Computed values

M'-yttrium tantalate (space group P2/c, No. 13), neutral Ta antisite on the Y site, 24-atom simulation cell
functional: PBE
mean radial shift ⟨Δr⟩ of the defect's first neighbours (negative if inward): -0.046 angstrom
maximum host-atom displacement: 0.342 angstrom

ordered GeS$_{0.25}$Te$_{0.75}$ (space group Pm, No. 6), neutral vacancy on the Ge sublattice (site 3 of 4), 32-atom simulation cell
functional: r2SCAN
mean radial shift ⟨Δr⟩ of the defect's first neighbours (negative if inward): 0.019 angstrom
maximum host-atom displacement: 0.365 angstrom

ordered Sn$_{0.75}$Ge$_{0.25}$O$_2$ (space group Cmmm, No. 65), neutral vacancy on the Sn sublattice (site 1 of 2), 24-atom simulation cell
functional: PBEsol
mean radial shift ⟨Δr⟩ of the defect's first neighbours (negative if inward): 0.099 angstrom
maximum host-atom displacement: 0.158 angstrom

Ge4 S1 Se2 Te1 (space group Pm, No. 6), neutral vacancy on the Te sublattice, 32-atom simulation cell
functional: r²SCAN+rVV10
mean radial shift ⟨Δr⟩ of the defect's first neighbours (negative if inward): -0.535 angstrom
maximum host-atom displacement: 0.612 angstrom